Simulation summary

monoclinic HfO2, Ti_i, net spin 0 μB at charge 0 and 1 μB at charge -1 / HSE06 + one-dimensional multiphonon theory (remark: the spin is unsure; a lower electronic state was found; the carrier changes its orbital on the way; from an extrapolated curve; such values missed their lab check badly, and real capture can be far faster) / σn(T = 300 K) for direct multiphonon capture of an electron at a defect of charge 0: 2.5e-15 cm² / σn(T = 150 K) for direct multiphonon capture of an electron at a defect of charge 0: 1.5e-15 cm² / σn(T = 450 K) for direct multiphonon capture of an electron at a defect of charge 0: 2.9e-15 cm² / electron trapping coefficient at 300 K via direct multiphonon emission, trap charge state 0 prior to capture: 2.3e-08 cm³/s / activation energy of the electron capture cross-section near 300 K, charge state 0: 0.01 eV
3C-SiC (space group F-43m), V_Si, net spin 2 μB at charge 0 and 3 μB at charge -1, in a metastable form at charge 0 / HISS + one-dimensional multiphonon theory with HSE06 coupling (remark: may be a broken-symmetry spin state; other routes probably dominate; such values missed their lab check badly, and real capture can be far faster) / hole trapping cross-section at 300 K, direct multiphonon mechanism, trap charge -1 before capture: 3.1e-24 cm²
β-Si3N4 (space group P63/m), Ti on Si's site, net spin 0 μB at charge 0 and 1 μB at charge -1 / DD-r²SCAN + one-dimensional multiphonon theory with HSE06 coupling (remark: such values missed their lab check badly, and real capture can be far faster) / σn(T = 300 K) for direct multiphonon capture of an electron at a defect of charge 0: 4.3e-22 cm²